Computed values

Task: estimate the DFT-r2SCAN result for diffusion of interstitial W in RhSi (rhodium silicide) (Pnma) (lattice constants ordered as b < a < c).
Answer: Bader charge of W in the lowest-energy configuration 0.56 e, magnetic moment of W in the lowest-energy state 0.46 μB, ground-state relaxation volume 24.1 Å^3, d_min(W-Si) in the lowest-energy configuration 2.47 Å and d_min(W-Rh) in the lowest-energy configuration 2.48 Å

Q: What does DFT-HSE06 give for S on O's site next to W on Hf's site in monoclinic HfO2 (P21/c) (charge 0, spin 1, on the O site with 3 Hf at a mean 2.08 Å, about C1 symmetry, nucleus: S with 1 W at 2.28 Å and 2 Hf at 2.39 to 2.53 Å, part of the defect, 2.28 Å from the atom with the most spin) (remark: the isotropic part lacks core polarization)?
A: The smallest-magnitude principal value of the ³³S hyperfine tensor is -3.59 MHz, the ³³S HFC tensor principal component (intermediate in magnitude) is -4.50 MHz and the largest-magnitude principal value of the ³³S hyperfine tensor is -8.40 MHz.

Q: What does DFT-r2SCAN give for a Zn atom (bonded to 4 O at 1.97 to 2.19 Å) in non-crystalline In–Ga–Zn oxide with [In]:[Ga]:[Zn] = 1:3:2 (pristine, quenched model 8) (remark: such values missed their lab check; a learned potential made the glass)?
A: The ⁶⁷Zn quadrupole coupling constant (C_Q) is 24.8 MHz and the η_Q is 0.50.

Q: What does rev-vdW-DF2 give for SiBr3I* → SiBr3* + I* on the Si-terminated Mo5Si3(110) surface (remark: DFT didn't follow the whole path)?
A: The breaking Si-I bond distance at the TS is 2.86 Å, the magnitude of the imaginary frequency at the transition state in the rigid-slab approximation is 29 cm^-1, the net atomic Bader charges summed over the adsorbate in the transition state is -0.29 e and the zero-point energy contribution to the forward activation barrier is -0.01 eV.

Task: estimate the DFT-r2SCAN result for a Zn atom (neighbours O at 1.90, 1.92 and 2.01 Å; nearest metal In at 2.95 Å; 1.65 Å from the defect) with the most spin in its sphere at an O vacancy with one H 3.5 Å away (charge 0; as H on metal; the missing O was bonded to 1 In, 1 Ga and 2 Zn; the metals nearest to the vacant site are Zn at 1.6 Å, Ga at 2.1 Å, Zn at 2.2 Å, Zn at 2.2 Å and Zn at 3.6 Å) in InGaZnO4 with an amorphous structure (remark: a learned potential made the glass; this form is never the stable one in HSE06).
Answer: N_s↑ − N_s↓ in the atom's PAW sphere 0.029 electrons, p-projected spin density integrated over the atomic PAW sphere 0.040 electrons and n_d↑ − n_d↓ in the atom's PAW sphere 0.008 electrons

Q: What does DFT-HSE06 give for In on Si's site next to interstitial Ni in diamond cubic Si (Fd-3m) (charge 0, spin 1/2, about Cs symmetry, nucleus: Si with 4 Si at 2.34 to 2.36 Å, 4.51 Å from the atom with the most spin, mean of 2 alike)?
A: The Voronoi spin population of the atom is 0.018 electrons, the N_s↑ − N_s↓ in the atom's PAW sphere is 0.001 electrons, the p-projected spin magnetization within the atom's PAW sphere is 0.004 electrons and the atomic d spin population ρ_d (PAW sphere) is 0.002 electrons.

Q: What does DFT-r2SCAN give for the O–H complex (O(i)–H(i)) in zinc-blende SiGe (alloy with ordered site occupancy, spin-only moment 0 μ_B at charge state +1, 1 μ_B at charge state 0, higher-energy metastable configuration at charge state +1) (remark: one charge is never the lowest (negative U); one vibration describes it poorly; such values missed their lab check)?
A: The 1D effective phonon energy ħΩ, charge +1, +1/0 CCD is 37 meV, the Huang-Rhys parameter for charge state 0, from the relaxed geometry of charge state +1 is 4.0, the 1D effective phonon energy ħΩ, charge 0, +1/0 CCD is 41 meV and the emission linewidth at 0 K for electron capture by the +1 charge state is 0.03 eV.

Task: estimate the DFT-HSE06 result for a vacant O site near the interface of SiO2 on both polar faces of GaN (6.1 Å into the amorphous SiO2 from interface 1, the Ga face, (0001), of GaN against SiO2, total charge +1, reaction: Si-H-Si → Si-Si + H on a nearby anion) (remark: one path at one site in one model; more than one step, with one saddle converged; not checked against measurements).
Answer: ΔE‡ (forward) 1.98 eV

Task: estimate the DFT-r2SCAN result for Be-substituted AlP (F-43m, Al-site dopant fraction 6.25%, dopant concentration 1.5×10²¹ cm⁻³) (neutral dopants arranged periodically, fixed undoped r2SCAN cell, without spin-orbit interaction) (remark: not checked against measurements).
Answer: free-hole count per dopant 1

Q: What does transition-state theory on rev-vdW-DF2//r²SCAN+rVV10 give for the etch step NF3(g) → F (on 1 Zn) + F (on 2 Zn) + NF (on 1 O), with the surface's Zn-O formed, and Zn-O parted (NF3 breaking its N-F bond) on pristine (10-10) facet of hexagonal wurtzite ZnO (periodic slab with a lateral area of 1.34 nm²) (remark: not checked against measurements; a lower path may exist)?
A: The decadic logarithm of the barrier-crossing frequency per vacant site in s⁻¹ from the gas at 1 Torr and 25 °C is 1.2, the decadic logarithm of the barrier-crossing frequency per vacant site in s⁻¹ from the gas at 1 Torr and 250 °C is 1.5, the decadic logarithm of the barrier-crossing frequency per vacant site in s⁻¹ from the gas at 1 Torr and 600 °C is 1.9, the base-10 logarithm of the first-order rate constant in s⁻¹ for reaction of the adsorbed reactant at 25 °C is 8.3, the base-10 logarithm of the first-order rate constant in s⁻¹ for reaction of the adsorbed reactant at 250 °C is 10.1 and the base-10 logarithm of the first-order rate constant in s⁻¹ for reaction of the adsorbed reactant at 600 °C is 11.0.

Q: What does RPBE + harmonic transition-state theory on rescaled rev-vdW-DF2 geometries and vibrations give for H out-diffusion at the stepped Ru(10-15) surface (9.9 hydrogen atoms per square nanometre adsorbed (10 per cell), the most weakly bound one diffusing from its most stable site between 2.15 and 4.3 Å deep to its most stable site up to 2.15 Å deep, the others staying on the surface, tunnelling not included) (remark: not checked against measurements)?
A: The log10 k (k in s⁻¹) at 200 °C is 5.2, the log10 k (k in s⁻¹) at 300 °C is 6.5 and the log10 k (k in s⁻¹) at 400 °C is 7.5.

Task: estimate the PBE0-D3(BJ) on r²SCAN+rVV10 geometries result for the reaction Si-O + HCl → Si-Cl + H-O of one molecule with one Si-O bond in amorphous-phase Zn2SiO4 (for one 1.61 Å Si–O bond chosen for a low-energy transition state, attacked Si bonded to 4 O, leaving O bonded to 1 Si and 2 Zn at 100° and 163° to that bond) (remark: a learned potential made the glass; the molecule splits at another bond first).
Answer: calculated supercell band gap at Γ in the product state 4.76 eV